Relaxed structures from a DFT study of interstitial Au at the 30° Shockley partial in Si (Fd-3m)

They can include metastable forms and reference structures, such as a clean host or a free molecule. Learned potentials proposed many of the starting structures, and made any amorphous part.

The defect in the perfect supercell (AuSi576, charge +1), relaxed in r2SCAN:
577
Lattice="20.0042 -18.8602 0 20.0042 18.8602 0 0 0 15.3993" pbc="T T T"
Si 19.999 -16.504 0.001
Si 22.221 -15.72 0.002
Si 15.555 -13.359 0
Si 22.2 -13.362 0.008
Si 17.776 -12.573 0
Si 24.413 -12.564 0.035
Si 11.113 -10.216 0
Si 24.422 -10.206 0.003
Si 13.335 -9.432 -0.001
Si 13.336 -7.075 0
Si 20 -7.072 -0.001
Si 26.654 -7.048 0.004
Si 8.892 -6.29 0
Si 15.558 -6.289 0
Si 22.222 -6.283 -0.001
Si 28.874 -6.254 0.035
Si 8.891 -3.933 0
Si 15.56 -3.932 0.001
Si 22.225 -3.926 -0.001
Si 28.89 -3.902 0.008
Si 35.571 -3.915 0
Si 4.443 -3.154 0
Si 11.115 -3.152 0
Si 17.782 -3.145 0
Si 31.119 -3.134 0.002
Si 4.436 -0.799 0
Si 11.118 -0.795 0
Si 17.784 -0.788 0.001
Si 24.449 -0.782 -0.001
Si 31.118 -0.778 0.001
Si 37.786 -0.781 0
Si 0 0 0.001
Si 6.659 -0.025 0.001
Si 13.339 -0.008 0.004
Si 20.005 0 0.001
Si 26.67 0.006 0.001
Si 33.341 0.005 0.001
Si 6.649 2.329 0
Si 13.346 2.35 0.007
Si 20.007 2.357 0.001
Si 26.672 2.362 0
Si 33.339 2.361 0
Si 15.567 3.138 0.003
Si 22.228 3.145 0.001
Si 28.894 3.146 0
Si 35.562 3.145 0
Si 15.569 5.494 0.007
Si 22.23 5.502 0.001
Si 28.894 5.502 0
Si 17.79 6.286 0.005
Si 24.451 6.288 0.001
Si 31.116 6.287 0
Si 17.791 8.643 0.001
Si 24.452 8.645 0
Si 20.012 9.43 0
Si 26.674 9.429 0
Si 13.357 11.815 0
Si 20.006 11.787 0
Si 26.673 11.786 0
Si 15.579 12.59 0.001
Si 22.228 12.57 0
Si 22.224 14.926 0
Si 17.789 15.723 0
Si 8.844 5.333 0.079
Si 11.254 6.188 0.089
Si 11.257 8.743 0.079
Si 18.889 -15.717 1.926
Si 18.88 -13.361 1.928
Si 25.54 -13.371 1.942
Si 14.445 -12.573 1.925
Si 21.098 -12.573 1.932
Si 14.446 -10.217 1.924
Si 21.103 -10.215 1.926
Si 27.801 -10.228 1.888
Si 10.002 -9.431 1.924
Si 16.668 -9.43 1.924
Si 23.321 -9.424 1.931
Si 10.002 -7.075 1.925
Si 16.669 -7.073 1.925
Si 23.33 -7.066 1.927
Si 30.01 -7.048 1.942
Si 12.225 -6.291 1.924
Si 18.89 -6.286 1.924
Si 25.549 -6.272 1.931
Si 32.238 -6.279 1.929
Si 5.556 -3.934 1.926
Si 12.227 -3.935 1.925
Si 18.892 -3.929 1.925
Si 25.556 -3.917 1.926
Si 32.233 -3.921 1.925
Si 7.78 -3.152 1.926
Si 14.449 -3.148 1.926
Si 21.114 -3.141 1.924
Si 27.777 -3.126 1.933
Si 34.456 -3.138 1.926
Si 1.109 -0.788 1.926
Si 7.778 -0.796 1.928
Si 14.451 -0.792 1.929
Si 21.116 -0.784 1.925
Si 27.781 -0.772 1.928
Si 34.452 -0.781 1.926
Si 3.332 -0.006 1.926
Si 10.007 -0.026 1.932
Si 16.673 -0.003 1.927
Si 23.337 0.003 1.924
Si 30.006 0.006 1.926
Si 36.674 0.002 1.926
Si 10.012 2.328 1.94
Si 3.329 2.351 1.925
Si 16.676 2.354 1.929
Si 23.339 2.36 1.925
Si 30.006 2.362 1.925
Si 36.671 2.358 1.925
Si 5.553 3.132 1.929
Si 12.236 3.115 1.944
Si 18.897 3.143 1.927
Si 25.561 3.147 1.925
Si 32.228 3.146 1.925
Si 18.9 5.499 1.929
Si 25.561 5.503 1.926
Si 32.227 5.502 1.925
Si 14.477 6.286 1.943
Si 21.121 6.288 1.927
Si 27.784 6.288 1.925
Si 14.479 8.645 1.94
Si 21.121 8.644 1.926
Si 27.785 8.644 1.925
Si 16.695 9.435 1.933
Si 23.343 9.43 1.925
Si 16.678 11.793 1.928
Si 23.34 11.786 1.925
Si 18.9 12.576 1.926
Si 25.562 12.57 1.925
Si 18.895 14.933 1.926
Si 21.117 15.716 1.926
Si 30.025 -9.403 1.953
Si 12.271 5.468 2.044
Si 7.76 6.26 1.953
Si 20.001 -16.504 3.85
Si 11.113 -10.216 3.849
Si 17.775 -10.217 3.85
Si 24.451 -10.217 3.841
Si 13.335 -9.432 3.848
Si 19.996 -9.428 3.85
Si 26.679 -9.435 3.821
Si 13.336 -7.075 3.849
Si 20 -7.071 3.85
Si 26.674 -7.073 3.841
Si 15.557 -6.288 3.85
Si 22.224 -3.925 3.85
Si 17.781 -3.144 3.85
Si 31.117 -0.781 3.85
Si 33.338 2.36 3.85
Si 28.894 5.503 3.85
Si 31.116 6.288 3.849
Si 24.453 8.645 3.85
Si 26.674 9.429 3.85
Si 22.223 -15.72 3.85
Si 15.552 -13.36 3.85
Si 22.214 -13.362 3.853
Si 17.773 -12.573 3.852
Si 24.434 -12.574 3.861
Si 8.891 -6.291 3.85
Si 22.22 -6.282 3.851
Si 28.891 -6.272 3.861
Si 8.892 -3.935 3.851
Si 15.559 -3.931 3.851
Si 28.893 -3.916 3.853
Si 35.565 -3.925 3.851
Si 11.116 -3.156 3.853
Si 4.446 -3.147 3.85
Si 24.445 -3.136 3.85
Si 31.119 -3.138 3.85
Si 4.444 -0.79 3.851
Si 11.119 -0.802 3.857
Si 17.783 -0.787 3.852
Si 24.448 -0.779 3.85
Si 37.785 -0.785 3.85
Si -0.001 -0.001 3.85
Si 6.667 -0.008 3.852
Si 13.342 -0.015 3.858
Si 20.005 0.001 3.85
Si 26.669 0.008 3.852
Si 33.34 0.003 3.85
Si 6.665 2.349 3.853
Si 13.348 2.34 3.867
Si 20.007 2.358 3.852
Si 26.671 2.364 3.851
Si 8.888 3.131 3.851
Si 15.567 3.138 3.855
Si 22.228 3.145 3.85
Si 28.894 3.146 3.85
Si 35.56 3.144 3.85
Si 8.886 5.488 3.87
Si 15.58 5.496 3.867
Si 22.229 5.502 3.852
Si 11.101 6.296 3.901
Si 17.797 6.287 3.858
Si 24.451 6.288 3.851
Si 17.798 8.644 3.857
Si 11.124 8.653 3.87
Si 13.347 9.437 3.852
Si 20.017 9.432 3.853
Si 13.343 11.794 3.853
Si 20.009 11.789 3.852
Si 26.673 11.785 3.85
Si 15.565 12.578 3.852
Si 22.231 12.574 3.851
Si 22.228 14.93 3.851
Si 17.784 15.718 3.85
Si 18.889 -15.717 5.774
Si 18.885 -13.36 5.775
Si 25.553 -13.363 5.78
Si 14.442 -12.574 5.774
Si 21.106 -12.574 5.775
Si 14.443 -10.218 5.773
Si 21.113 -10.216 5.769
Si 27.785 -10.217 5.752
Si 10.003 -9.431 5.774
Si 16.664 -9.431 5.773
Si 23.337 -9.428 5.767
Si 30.005 -9.421 5.781
Si 10.003 -7.075 5.775
Si 16.668 -7.074 5.774
Si 23.336 -7.071 5.772
Si 30.007 -7.064 5.78
Si 12.226 -6.293 5.775
Si 18.889 -6.286 5.773
Si 25.559 -6.286 5.767
Si 32.231 -6.281 5.776
Si 5.558 -3.932 5.775
Si 12.228 -3.938 5.777
Si 18.892 -3.929 5.774
Si 25.56 -3.927 5.769
Si 32.23 -3.924 5.775
Si 7.78 -3.148 5.775
Si 14.449 -3.149 5.778
Si 21.113 -3.141 5.774
Si 27.78 -3.134 5.776
Si 34.453 -3.14 5.775
Si 1.11 -0.787 5.775
Si 7.78 -0.792 5.776
Si 14.452 -0.793 5.783
Si 21.116 -0.784 5.775
Si 27.782 -0.778 5.775
Si 34.451 -0.783 5.775
Si 3.333 -0.003 5.775
Si 10.004 -0.01 5.775
Si 16.673 -0.003 5.778
Si 23.336 0.006 5.774
Si 30.005 0.004 5.774
Si 36.674 0.001 5.775
Si 10.006 2.347 5.774
Si 3.33 2.354 5.775
Si 16.676 2.354 5.78
Si 23.339 2.362 5.775
Si 30.005 2.361 5.774
Si 36.672 2.358 5.774
Si 5.552 3.14 5.776
Si 12.227 3.138 5.782
Si 18.897 3.143 5.778
Si 25.56 3.149 5.775
Si 32.227 3.145 5.775
Si 12.232 5.496 5.806
Si 18.901 5.499 5.783
Si 25.562 5.504 5.775
Si 32.225 5.502 5.774
Si 7.771 6.285 5.781
Si 14.453 6.287 5.782
Si 21.122 6.288 5.779
Si 27.785 6.288 5.775
Si 14.459 8.645 5.774
Si 21.125 8.645 5.777
Si 27.785 8.644 5.774
Si 16.68 9.433 5.776
Si 23.345 9.431 5.776
Si 16.675 11.79 5.776
Si 23.341 11.788 5.776
Si 18.897 12.575 5.775
Si 25.563 12.572 5.775
Si 18.894 14.932 5.775
Si 21.117 15.716 5.775
Si 20 -16.504 7.699
Si 22.222 -15.719 7.698
Si 15.552 -13.36 7.698
Si 22.217 -13.362 7.698
Si 17.772 -12.573 7.697
Si 24.439 -12.574 7.7
Si 11.113 -10.217 7.7
Si 17.775 -10.217 7.695
Si 24.444 -10.217 7.692
Si 13.335 -9.433 7.699
Si 19.996 -9.428 7.691
Si 26.666 -9.426 7.668
Si 13.337 -7.078 7.699
Si 20 -7.072 7.696
Si 26.671 -7.067 7.692
Si 8.892 -6.289 7.7
Si 15.558 -6.291 7.7
Si 22.222 -6.283 7.694
Si 28.892 -6.276 7.701
Si 8.892 -3.933 7.7
Si 15.561 -3.935 7.701
Si 22.224 -3.926 7.697
Si 28.894 -3.919 7.699
Si 35.565 -3.926 7.699
Si 11.116 -3.151 7.699
Si 4.446 -3.146 7.7
Si 17.782 -3.145 7.7
Si 24.445 -3.136 7.691
Si 31.117 -3.137 7.698
Si 4.444 -0.789 7.699
Si 11.117 -0.795 7.699
Si 17.785 -0.789 7.701
Si 24.448 -0.78 7.696
Si 31.117 -0.781 7.699
Si 37.785 -0.785 7.699
Si -0.001 -0.001 7.699
Si 6.667 -0.005 7.7
Si 13.337 -0.003 7.705
Si 20.006 0 7.7
Si 26.669 0.009 7.698
Si 33.34 0.003 7.699
Si 6.666 2.352 7.698
Si 13.338 2.357 7.708
Si 20.009 2.357 7.701
Si 26.671 2.364 7.699
Si 33.338 2.359 7.699
Si 8.89 3.135 7.694
Si 15.561 3.142 7.703
Si 22.23 3.145 7.7
Si 28.894 3.146 7.699
Si 35.56 3.144 7.699
Si 8.893 5.492 7.693
Si 15.56 5.499 7.708
Si 22.233 5.502 7.702
Si 28.894 5.503 7.7
Si 11.112 6.288 7.723
Si 17.784 6.287 7.705
Si 24.454 6.289 7.701
Si 31.116 6.287 7.7
Si 11.122 8.646 7.693
Si 17.791 8.645 7.699
Si 24.455 8.645 7.7
Si 13.344 9.434 7.694
Si 20.012 9.431 7.699
Si 26.676 9.43 7.7
Si 13.34 11.792 7.698
Si 20.008 11.788 7.7
Si 26.674 11.786 7.7
Si 15.563 12.577 7.7
Si 22.23 12.574 7.7
Si 22.228 14.93 7.7
Si 17.783 15.718 7.699
Si 18.888 -15.718 9.623
Si 18.88 -13.361 9.621
Si 25.55 -13.366 9.623
Si 14.445 -12.574 9.624
Si 21.099 -12.573 9.617
Si 14.446 -10.217 9.624
Si 21.1 -10.216 9.616
Si 27.797 -10.225 9.573
Si 10.003 -9.432 9.625
Si 16.668 -9.431 9.623
Si 23.318 -9.425 9.607
Si 30.012 -9.417 9.604
Si 10.003 -7.075 9.624
Si 16.669 -7.074 9.624
Si 23.331 -7.067 9.619
Si 30.009 -7.06 9.623
Si 12.226 -6.293 9.623
Si 18.89 -6.287 9.623
Si 25.549 -6.269 9.607
Si 32.232 -6.278 9.621
Si 5.557 -3.932 9.624
Si 12.228 -3.937 9.622
Si 18.893 -3.93 9.624
Si 25.556 -3.914 9.616
Si 32.23 -3.921 9.622
Si 7.78 -3.148 9.624
Si 14.449 -3.15 9.624
Si 21.114 -3.142 9.623
Si 27.778 -3.127 9.617
Si 34.453 -3.139 9.623
Si 1.109 -0.787 9.624
Si 7.779 -0.791 9.624
Si 14.452 -0.793 9.624
Si 21.116 -0.785 9.625
Si 27.781 -0.773 9.622
Si 34.451 -0.782 9.624
Si 3.332 -0.004 9.623
Si 10.004 -0.013 9.621
Si 16.673 -0.004 9.625
Si 23.338 0.002 9.623
Si 30.006 0.006 9.623
Si 36.673 0.001 9.624
Si 10.007 2.343 9.613
Si 3.328 2.353 9.622
Si 16.677 2.353 9.623
Si 23.34 2.359 9.625
Si 30.006 2.362 9.624
Si 36.67 2.358 9.624
Si 5.55 3.137 9.621
Si 12.224 3.144 9.633
Si 18.898 3.142 9.625
Si 25.561 3.147 9.625
Si 32.228 3.146 9.624
Si 18.901 5.499 9.624
Si 25.562 5.503 9.626
Si 32.227 5.502 9.624
Si 7.769 6.277 9.604
Si 14.447 6.288 9.633
Si 21.122 6.288 9.625
Si 27.784 6.287 9.625
Si 14.463 8.645 9.613
Si 21.124 8.644 9.622
Si 27.785 8.644 9.625
Si 16.683 9.433 9.621
Si 23.345 9.431 9.624
Si 16.674 11.791 9.624
Si 23.341 11.787 9.624
Si 18.896 12.575 9.624
Si 25.563 12.572 9.624
Si 18.894 14.932 9.624
Si 21.117 15.716 9.624
Si 12.218 5.506 9.653
Si 26.627 -9.398 11.431
Si 19.997 -16.505 11.548
Si 22.219 -15.722 11.546
Si 15.555 -13.359 11.549
Si 22.201 -13.364 11.541
Si 17.776 -12.573 11.549
Si 24.418 -12.574 11.534
Si 11.114 -10.216 11.549
Si 17.777 -10.216 11.548
Si 24.42 -10.215 11.531
Si 13.336 -9.432 11.549
Si 19.998 -9.429 11.545
Si 13.337 -7.075 11.549
Si 20 -7.072 11.547
Si 26.662 -7.045 11.531
Si 8.891 -6.291 11.549
Si 15.558 -6.289 11.549
Si 22.221 -6.283 11.546
Si 28.885 -6.257 11.535
Si 8.891 -3.934 11.548
Si 22.225 -3.926 11.548
Si 28.891 -3.903 11.542
Si 35.565 -3.923 11.548
Si 11.116 -3.156 11.546
Si 4.446 -3.148 11.549
Si 17.782 -3.145 11.549
Si 24.446 -3.137 11.545
Si 31.119 -3.133 11.546
Si 4.441 -0.791 11.548
Si 11.12 -0.802 11.542
Si 17.784 -0.788 11.55
Si 24.449 -0.781 11.548
Si 31.118 -0.777 11.548
Si 37.784 -0.785 11.548
Si 6.664 -0.008 11.549
Si 13.341 -0.012 11.549
Si 20.005 0 11.55
Si 26.671 0.006 11.549
Si 33.341 0.005 11.549
Si 6.659 2.35 11.546
Si 13.348 2.344 11.544
Si 33.339 2.361 11.549
Si 8.887 3.119 11.532
Si 15.568 3.137 11.548
Si 22.229 3.144 11.55
Si 28.895 3.146 11.55
Si 35.562 3.145 11.549
Si 8.872 5.474 11.522
Si 15.576 5.494 11.544
Si 28.895 5.502 11.55
Si 17.795 6.286 11.549
Si 31.117 6.287 11.549
Si 17.799 8.644 11.542
Si 24.452 8.644 11.55
Si 11.133 8.671 11.522
Si 13.357 9.442 11.532
Si 20.017 9.432 11.546
Si 26.674 9.429 11.549
Si 13.34 11.799 11.546
Si 20.008 11.788 11.548
Si 26.673 11.785 11.549
Si 15.564 12.58 11.549
Si 22.23 12.573 11.549
Si 22.227 14.93 11.549
Si 17.784 15.719 11.549
Si 20.002 18.858 11.548
Si 15.56 -3.932 11.55
Si 20.007 2.357 11.55
Si 26.672 2.362 11.55
Si 22.23 5.501 11.55
Si 11.097 6.299 11.586
Si 24.451 6.288 11.55
Si 27.645 -10.117 13.387
Si 30.052 -9.26 13.396
Si 10.024 2.326 13.439
Si 7.635 6.187 13.396
Si 14.484 8.635 13.439
Si 18.891 -15.716 13.474
Si 18.885 -13.359 13.474
Si 25.437 -13.392 13.494
Si 14.445 -12.574 13.474
Si 21.106 -12.572 13.473
Si 14.446 -10.217 13.474
Si 21.108 -10.215 13.47
Si 10.003 -9.431 13.474
Si 16.667 -9.431 13.473
Si 23.328 -9.423 13.467
Si 10.003 -7.075 13.474
Si 16.669 -7.074 13.474
Si 23.331 -7.067 13.471
Si 29.995 -6.945 13.494
Si 12.226 -6.291 13.474
Si 18.89 -6.286 13.473
Si 25.552 -6.279 13.467
Si 32.248 -6.258 13.474
Si 5.556 -3.934 13.474
Si 12.227 -3.935 13.474
Si 18.892 -3.929 13.474
Si 25.558 -3.921 13.47
Si 32.238 -3.904 13.473
Si 7.779 -3.151 13.473
Si 14.449 -3.148 13.475
Si 21.114 -3.142 13.473
Si 27.78 -3.134 13.474
Si 34.462 -3.129 13.474
Si 1.104 -0.792 13.474
Si 7.778 -0.795 13.472
Si 14.451 -0.79 13.477
Si 21.116 -0.785 13.474
Si 27.782 -0.777 13.475
Si 34.455 -0.775 13.474
Si 3.326 -0.014 13.474
Si 10.008 -0.027 13.466
Si 16.673 -0.003 13.475
Si 23.337 0.003 13.474
Si 30.006 0.004 13.474
Si 36.677 0.005 13.474
Si 3.314 2.341 13.473
Si 16.675 2.354 13.475
Si 23.339 2.36 13.475
Si 30.006 2.361 13.475
Si 36.673 2.361 13.474
Si 5.536 3.116 13.474
Si 12.243 3.12 13.471
Si 18.897 3.142 13.476
Si 25.561 3.147 13.475
Si 32.228 3.145 13.474
Si 12.263 5.474 13.481
Si 18.898 5.499 13.477
Si 25.562 5.503 13.475
Si 32.227 5.502 13.474
Si 14.476 6.277 13.471
Si 21.12 6.287 13.476
Si 27.784 6.288 13.475
Si 21.121 8.644 13.474
Si 27.785 8.644 13.474
Si 16.697 9.433 13.466
Si 23.342 9.43 13.475
Si 16.676 11.791 13.472
Si 23.34 11.787 13.474
Si 18.898 12.574 13.473
Si 25.562 12.57 13.474
Si 18.893 14.931 13.474
Si 21.115 15.712 13.474
Au 9.447 7.465 14.436
Si 17.778 -10.216 15.398
Si 19.999 -9.429 15.397
Si 26.634 -9.402 15.393
Si 24.447 -3.139 15.397
Si 8.902 3.017 15.379
Si 13.459 9.462 15.379
